Computed values

[DFT-LDA] tetragonal CuMn (P4/mmm), same cell size and shape as MnPd: N(E) within ~0.4 eV of E_F = 0.772 states/eV per atom, maximum site-projected spin moment = 3.532 μ_B
[r2SCAN meta-GGA] TiW2MoSi8 (Pmmm): N(E) within ~0.4 eV of E_F = 0.232 states/eV per atom
[WC] cubic CdInRh₂ (Fm3̄m): N(E) within ~0.4 eV of E_F = 0.410 states/eV per atom
[HSE12s] rhombohedral AlPt₃ (R3̄m): N(E) within ~0.4 eV of E_F = 0.482 states/eV per atom
[MS1] tetragonal Ir₃Mn (P4/mmm) (remark: not the ground state): N(E) within ~0.4 eV of E_F = 0.935 states/eV per atom, maximum site-projected spin moment = 2.995 μ_B
[optB86b-vdW] Ba2Ag6SnPb (Amm2): N(E) within ~0.4 eV of E_F = 0.462 states/eV per atom
[DFT-LDA] tetragonal InSb (P4/nmm): N(E) within ~0.4 eV of E_F = 0.351 states/eV per atom
[rMS-RPBEl] Zr5VN6 (P-3m1) (remark: not the ground state; doubtful): N(E) within ~0.4 eV of E_F = 0.463 states/eV per atom
[r2SCAN meta-GGA] orthorhombic CrGe₂VZr₂ (Immm) (remark: doubtful: the cells may be in different spin or electronic states, so their differences needn't come from the stated change): N(E) within ~0.4 eV of E_F = 0.437 states/eV per atom, maximum zone-centre vibrational frequency of the computational cell = 289.6 cm⁻¹
[vdW-DF-C09] orthorhombic Se₂Ti (Pbcn), biaxially strained by -2.4% in the (001) plane, cell otherwise fixed (remark: doubtful): N(E) within ~0.4 eV of E_F = 0.403 states/eV per atom
[DFT (PBEsol)] orthorhombic Mo₃Nb₆W (Amm2): N(E) within ~0.4 eV of E_F = 0.834 states/eV per atom, polycrystalline shear modulus in the Voigt-Reuss-Hill approximation = 76.08 GPa, VRH Young's modulus = 205.0 GPa, maximum zone-centre vibrational frequency of the computational cell = 243.7 cm⁻¹, enthalpy of mixing ΔH_mix from the I4/mmm end members Nb₃Mo₂ and Nb₃W₂ = 0.350 meV/atom, ν_VRH = 0.347
[rMGGAC] HfMo3S5Te3 (P3m1): N(E) within ~0.4 eV of E_F = 0.215 states/eV per atom, degree of spin polarisation around E_F = 24.36 %, maximum site-projected spin moment = 0.338 μ_B
[BLYP] tetragonal IrNi₂RuSi₈ (P4/mmm): N(E) within ~0.4 eV of E_F = 0.317 states/eV per atom
[HSE06 hybrid DFT] monoclinic AuCu₂Pd₂ (C2/m): N(E) within ~0.4 eV of E_F = 0.226 states/eV per atom
[AM05] monoclinic AlO₄W (P2₁/c): N(E) within ~0.4 eV of E_F = 0.466 states/eV per atom
[r2SCAN meta-GGA] Sc4HfTaCo6 (I4/mmm): N(E) within ~0.4 eV of E_F = 0.389 states/eV per atom, degree of spin polarisation around E_F = 53.89 %, maximum site-projected spin moment = 1.217 μ_B